Calculated properties

crystal, symmetry, system, theory, electron affinity [eV]
mercury thallium sulfide HgTl4S2, "P-1, triclinic", "(100) surface plane, 15.5 Å film", vdW-DF-C09, 3.24
RbCl2, I4/mmm, "(100) surface, 4.5 Å film", PBEsol, 3.84
barium vanadium nickel phosphide BaVNiP2, "I-4m2, tetragonal", "(100) surface plane, 3.9 Å film", PBEsol, 3.93
Ag2BiSbSe4(110) surface, "Imma, orthorhombic", 8.6 Å film, SG4, 4.21